Computed values

Compound & System & Functional & Remark & Result \\
\hline
the reaction CH3CHCH2N(CH3)CH3* → CH3N(CH3)CH2CHCH2* + H* on Al-terminated Ni2Al3(10-11) & - & harmonic transition-state theory on rev-vdW-DF2 & this method missed its lab check on barriers; the barrier may be too low, as DFT didn't follow the whole path & log10(k_f/s⁻¹) at 200 °C -1.8; log10(k_f/s⁻¹) at 300 °C 0.8; log10(k_f/s⁻¹) at 400 °C 2.6; log10(k_rev/s⁻¹) at 300 °C, per site at unit coverages -1.4 \\
Al(CH3)3* → Al(CH3)2* + CH3* step on a mixed Al/Rh-terminated RhAl(110) slab carrying 5.9 co-adsorbed Cl per nm² & 1.01 nm² of surface per periodic cell & harmonic transition-state theory on r2SCAN+rVV10//rev-vdW-DF2 & the same calculation in rev-vdW-DF2 missed its lab check on clean surfaces' barriers; the layer rearranges into a higher form than its reference, and a lower one may exist & log10(k_f/s⁻¹) at 200 °C 9.2; log10(k_f/s⁻¹) at 300 °C 10.0; log10(k_f/s⁻¹) at 400 °C 10.5; log10(k_rev/s⁻¹) at 300 °C, per site at unit coverages 6.1; log10(reaction probability per collision from the gas) at 300 °C, site blocking by the layer ignored -0.6 \\
surface reaction HCOOH_ads → CHOH_ads + O_ads on Ir(111) with 2.9 × 10¹⁴ cm⁻² of preadsorbed PF3 & 1.03 nm² of surface per periodic cell & harmonic transition-state theory on RPBE//rev-vdW-DF2 & - & log10(k_f/s⁻¹) at 200 °C -1.2; log10(k_f/s⁻¹) at 300 °C 1.1; log10(k_f/s⁻¹) at 400 °C 2.7; log10(k_rev/s⁻¹) at 300 °C, per site at unit coverages 4.9 \\
dissociation of adsorbed Si2Cl6 into SiCl2SiCl3* and Cl* on Si-terminated TaSi2(10-12) bearing 6.5 CH3O per nm² & 1.53 nm² of surface per periodic cell & harmonic transition-state theory on r2SCAN+rVV10//rev-vdW-DF2 & the same calculation in rev-vdW-DF2 missed its lab check on clean surfaces' barriers; the surface itself rearranges; the barrier may be too low, as DFT didn't follow the whole path; may be too fast, as any rise to the separated fragments isn't counted & log10(k_f/s⁻¹) at 200 °C -2.4; log10(k_f/s⁻¹) at 300 °C 0.4; log10(k_f/s⁻¹) at 400 °C 2.3; log10(reaction probability per collision from the gas) at 300 °C, site blocking by the layer ignored -13.4 \\
Cl loss from adsorbed NiCl2 to give NiCl* and Cl* on the Al/Ni termination of NiAl(110) after preadsorption of 7.5 CH3/nm² & 0.94 nm² of surface per periodic cell & harmonic transition-state theory on RPBE//rev-vdW-DF2 & the layer rearranges into a higher form than its reference, and a lower one may exist; the layer has a lower arrangement that the search missed; the saddle has no imaginary mode on a rigid slab; the barrier may be too low, as DFT didn't follow the whole path & log10(k_f/s⁻¹) at 200 °C 8.8; log10(k_f/s⁻¹) at 300 °C 9.5; log10(k_f/s⁻¹) at 400 °C 10.0 \\
the reaction ScBr3* + Si* → ScBr2* + SiBr* on Sc/Si-terminated ScSi(010) (axes c < a < b) & - & harmonic transition-state theory on optB88-vdW//rev-vdW-DF2 & the same calculation in rev-vdW-DF2 missed its lab check on barriers & log10 of the forward rate constant in s⁻¹ at 200 °C, per site at unit coverages -5.4; log10 of the forward rate constant in s⁻¹ at 300 °C, per site at unit coverages -2.2; log10 of the forward rate constant in s⁻¹ at 400 °C, per site at unit coverages 0.1 \\
CH3CH(CH3)OH* → CH3CH(CH2)OH* + H* on Ru(0001) precovered with 1.3 hfac nm⁻² & 1.59 nm² cell, hfac: hexafluoroacetylacetonate & harmonic transition-state theory on RPBE//rev-vdW-DF2 & may be too fast, as any rise to the separated fragments isn't counted & log10(k_f/s⁻¹) at 200 °C 4.1; log10(k_f/s⁻¹) at 300 °C 5.5; log10(k_f/s⁻¹) at 400 °C 6.5 \\
dissociation of adsorbed SiH3CH3 into adsorbed SiH2CH3 and H on Ni/Si-terminated NiSi(111) with 6.9 preadsorbed Cl atoms per nm² & 1.16 nm² of surface per periodic cell & harmonic transition-state theory on r2SCAN+rVV10//rev-vdW-DF2 & the same calculation in rev-vdW-DF2 missed its lab check on clean surfaces' barriers; the saddle has no imaginary mode on a rigid slab; the surface itself rearranges & log10(k_f/s⁻¹) at 200 °C 11.6; log10(k_f/s⁻¹) at 300 °C 11.6; log10(k_f/s⁻¹) at 400 °C 11.7 \\
reaction NiCp(NO)* → Ni(NO)* + (Cp)* on Si-terminated NiSi2(111) precovered with 2.6 N(CH3)2 per nm² & 1.15 nm² of surface per periodic cell & harmonic transition-state theory on rev-vdW-DF2 & this method missed its lab check on clean surfaces' barriers; may be too fast, as any rise to the separated fragments isn't counted & log10(k_f/s⁻¹) at 200 °C 9.3; log10(k_f/s⁻¹) at 300 °C 9.9; log10(k_f/s⁻¹) at 400 °C 10.4; log10(reaction probability per collision from the gas) at 300 °C, site blocking by the layer ignored 0.0 \\
reaction Co(CH3CH(CH3)NCHCNCH(CH3)CH3)(iPr-dad)* → Co(iPr-dad)* + CH3CH(CH3)NCHCNCH(CH3)CH3* on Co/Si-terminated CoSi2(110) & iPr-dad: 1,4-diisopropyl-1,4-diazabutadiene & harmonic transition-state theory on r2SCAN+rVV10//rev-vdW-DF2 & the same calculation in rev-vdW-DF2 missed its lab check on barriers & log10(k_f/s⁻¹) at 200 °C 7.2; log10(k_f/s⁻¹) at 300 °C 8.1; log10(k_f/s⁻¹) at 400 °C 8.8; log10(k_rev/s⁻¹) at 300 °C, per site at unit coverages -12.8 \\
reaction SiH2I2* → SiHI2* + H* on Si-terminated PtSi(011) (axes b < a < c) precovered with 5.1 F per nm² & 1.58 nm² of surface per periodic cell & harmonic transition-state theory on optB88-vdW//rev-vdW-DF2 & the same calculation in rev-vdW-DF2 missed its lab check on clean surfaces' barriers; it may split as it lands & log10(k_f/s⁻¹) at 200 °C 7.1; log10(k_f/s⁻¹) at 300 °C 8.0; log10(k_f/s⁻¹) at 400 °C 8.7 \\
decomposition of surface-bound CH3CO to surface-bound CH2CO and hydrogen adatom on Pt(111) & - & harmonic transition-state theory on RPBE//rev-vdW-DF2 & - & log10(k_f/s⁻¹) at 200 °C 3.7; log10(k_f/s⁻¹) at 300 °C 5.4; log10(k_f/s⁻¹) at 400 °C 6.5; log10(k_rev/s⁻¹) at 300 °C, per site at unit coverages 5.1 \\
Si2H6(ad) → SiH3SiH2(ad) + H(ad) on RuSi(110) (CsCl prototype, Ru/Si-terminated) with CO precoverage 6.2 nm⁻² & 0.97 nm² of surface per periodic cell & harmonic transition-state theory on RPBE//rev-vdW-DF2 & an adsorbate has partly split; an adsorbed state may be short-lived; it may split as it lands; the saddle has no imaginary mode on a rigid slab; the reactant is unbound in this method, so this means little & log10(k_f/s⁻¹) at 200 °C 13.0; log10(k_f/s⁻¹) at 300 °C 13.1; log10(k_f/s⁻¹) at 400 °C 13.1 \\
decomposition of surface-bound CH3N(C)CHCH(O)N(CH2)CH3 to surface-bound CH3N(C)CHCH(O)N(CH)CH3 and hydrogen adatom on Co(0001) & - & harmonic transition-state theory on rev-vdW-DF2 & this method missed its lab check on barriers & log10(k_f/s⁻¹) at 200 °C 7.2; log10(k_f/s⁻¹) at 300 °C 8.3; log10(k_f/s⁻¹) at 400 °C 9.1; log10(k_rev/s⁻¹) at 300 °C, per site at unit coverages 6.0 \\
surface reaction MoO2Br2_ads → MoO2Br_ads + Br_ads on Mo(110) with 10.7 × 10¹⁴ cm⁻² of preadsorbed NH & 1.12 nm² of surface per periodic cell & harmonic transition-state theory on rev-vdW-DF2 & this method missed its lab check on clean surfaces' barriers; the layer rearranges into a higher form than its reference, and a lower one may exist; may be too fast, as any rise to the separated fragments isn't counted & log10(k_f/s⁻¹) at 200 °C 4.5; log10(k_f/s⁻¹) at 300 °C 5.9; log10(k_f/s⁻¹) at 400 °C 6.9 \\
dissociation of adsorbed Si3H8 into SiH3SiHSiH3* and H* on the Co/Si-terminated (100) surface of CoSi at a Cp precoverage of 1.9 nm⁻² & 1.56 nm² of surface per periodic cell & harmonic transition-state theory on RPBE//rev-vdW-DF2 & an adsorbate has partly split; an adsorbed state may be short-lived; it may split as it lands & log10(k_f/s⁻¹) at 200 °C 11.5; log10(k_f/s⁻¹) at 300 °C 11.8; log10(k_f/s⁻¹) at 400 °C 12.1 \\